DFT results

Formula; Space group; Case; Method; Remark; Change in the work function from the clean surface's [eV]
Ir; Fm-3m; Mn impurity on the (111) surface, Mn adsorbed against a close-packed step (type B, triangular microfacet), adatom spacing 8.1 Å along the step, unreconstructed vicinal (332) with 12.5 Å terraces; DFT (PBEsol); converged only to about 0.04 eV; -0.25
W; Im-3m; C adatom on the (110) surface, stepped (5 4 -1) surface without reconstruction, 11.6 Å terraces, step edges parallel to [1-11], C atoms 8.2 Å apart along the step, each bound at the step to 1 edge, 1 terrace and 2 step-bottom W atoms; DFT (PBEsol); converged only to about 0.04 eV; 0.06